e + SiHClBrI → Br + SiHClI+ + 2e (dissociative ionization, gas phase) by CCSD(T)//ωB97X-D3(BJ) (remark: not checked against measurements) => thermochemical threshold at 0 K 11.37 eV
the gas-phase ion-pair formation e⁻ + MoO2(Me-amd)2 → MoO(Me-amd)2⁺ + O⁻ + e⁻, Me-amd: N,N'-dimethylacetamidinato by r2SCAN-D4//ωB97X-D3(BJ) (remark: not checked against measurements) => thermochemical threshold at 0 K 9.44 eV
e + PH$_{2}$I → I + PH$_{2}$+ + 2e (dissociative ionization, gas phase) by CCSD(T)//ωB97X-D3(BJ) (remark: not checked against measurements) => thermochemical threshold at 0 K 11.85 eV
the gas-phase dissociative electron attachment e⁻ + ZrClI → ZrI⁻ + Cl by B2GP-PLYP-D3(BJ)//ωB97X-D3(BJ) (remark: not checked against measurements; spin-contaminated) => thermochemical threshold at 0 K 4.21 eV
e + C$_{2}$H$_{2}$ → H + C$_{2}$H+ + 2e (dissociative ionization, gas phase), parent molecule: acetylene by r2SCAN-D4//ωB97X-D3(BJ) => thermochemical threshold at 0 K 16.89 eV
process AlH$_{2}$(OH$_{2}$)(g) + e⁻ → AlH(OH$_{2}$)(g) + H⁺(g) + 2e⁻ by B2GP-PLYP-D3(BJ)//ωB97X-D3(BJ) (remark: not checked against measurements; a structure keeps a stray imaginary mode) => thermochemical threshold at 0 K 15.86 eV
H⁻ production by DEA to gas-phase SnH$_{2}$(NH$_{2}$) with SnH(NH$_{2}$) as the neutral fragment by ωB97M-V//ωB97X-D3(BJ) (remark: not checked against measurements) => thermochemical threshold at 0 K 0.73 eV
e + PO$_{2}$H → H + PO$_{2}$+ + 2e (dissociative ionization, gas phase) by CCSD(T)//ωB97X-D3(BJ) (remark: not checked against measurements) => thermochemical threshold at 0 K 14.14 eV
gas-phase dissociative ionization e⁻ + Y(vinyl)Cl2 → Y(vinyl)Cl + Cl⁺ + 2 e⁻ by CCSD(T)//ωB97X-D3(BJ) (remark: not checked against measurements) => thermochemical threshold at 0 K 18.26 eV
electron-induced heterolytic cleavage IrO$_{2}$Cl → IrOCl⁺ + O⁻ in the gas phase by r2SCAN-D4//ωB97X-D3(BJ) (remark: not checked against measurements) => thermochemical threshold at 0 K 13.69 eV
O⁻ production by DEA to gas-phase VO(NH$_{2}$)$_{3}$ with V(NH$_{2}$)$_{3}$ as the neutral fragment by CCSD(T)//ωB97X-D3(BJ) (remark: not checked against measurements; some of this molecule's thresholds have a large triples correction) => thermochemical threshold at 0 K 5.33 eV
the gas-phase dissociative electron attachment e⁻ + C2F3 → CF2C⁻ + F, parent molecule: trifluorovinyl radical by CCSD(T)//ωB97X-D3(BJ) (remark: not checked against measurements) => thermochemical threshold at 0 K 2.14 eV
gas-phase ion-pair formation e⁻ + ScCl2(NHMe) → ScCl2⁻ + NHMe⁺ (rearranged) + e⁻ by PBE0-D3(BJ)//ωB97X-D3(BJ) (remark: not checked against measurements) => thermochemical threshold at 0 K 8.68 eV
gas-phase dissociative ionization e⁻ + MoCp2Cl → MoCpCl + Cp⁺ + 2 e⁻ by B2GP-PLYP-D3(BJ)//ωB97X-D3(BJ) (remark: not checked against measurements) => thermochemical threshold at 0 K 12.03 eV
the gas-phase ion-pair formation e⁻ + SnH(NMe2)2 → Sn(NMe2)2⁺ + H⁻ + e⁻ by r2SCAN-D4//ωB97X-D3(BJ) (remark: not checked against measurements) => thermochemical threshold at 0 K 7.52 eV
the gas-phase dissociative electron attachment e⁻ + Sn(OH)4 → Sn(OH)3⁻ + OH by CCSD(T)//ωB97X-D3(BJ) (remark: not checked against measurements) => thermochemical threshold at 0 K 0.84 eV
gas-phase dissociative ionization e⁻ + AlH2(iBu) → AlH2⁺ + iBu + 2 e⁻ by ωB97M-V//ωB97X-D3(BJ) (remark: not checked against measurements) => thermochemical threshold at 0 K 10.37 eV
gas-phase ion-pair formation e⁻ + SiH2(iBu) → SiH(iBu)⁺ + H⁻ + e⁻ by CCSD(T)//ωB97X-D3(BJ) (remark: not checked against measurements) => thermochemical threshold at 0 K 10.03 eV
the gas-phase dissociative electron attachment e⁻ + PH2(NCO) → PH2⁻ + NCO by r2SCAN-D4//ωB97X-D3(BJ) (remark: not checked against measurements) => thermochemical threshold at 0 K 2.27 eV
electron-induced heterolytic cleavage LaCl$_{2}$Br → LaClBr⁺ + Cl⁻ in the gas phase by ωB97M-V//ωB97X-D3(BJ) (remark: not checked against measurements) => thermochemical threshold at 0 K 7.69 eV
gas-phase dissociative ionization e⁻ + MoCpMe(CO)3 → MoCp(CO)3⁺ + CH3 + 2 e⁻ by r2SCAN-D4//ωB97X-D3(BJ) (remark: not checked against measurements) => thermochemical threshold at 0 K 9.20 eV
the gas-phase dissociative ionization e⁻ + AgCl(C2H4) → Ag(C2H4) + Cl⁺ + 2 e⁻ by B2GP-PLYP-D3(BJ)//ωB97X-D3(BJ) (remark: not checked against measurements) => thermochemical threshold at 0 K 17.05 eV
gas-phase dissociative ionization e⁻ + SbCl2(OEt) → SbCl2 + OEt⁺ (rearranged) + 2 e⁻ by r2SCAN-D4//ωB97X-D3(BJ) (remark: not checked against measurements) => thermochemical threshold at 0 K 9.36 eV
gas-phase dissociative electron attachment e⁻ + BMeCl2 → BMeCl + Cl⁻ by PBE0-D3(BJ)//ωB97X-D3(BJ) (remark: not checked against measurements) => thermochemical threshold at 0 K 1.62 eV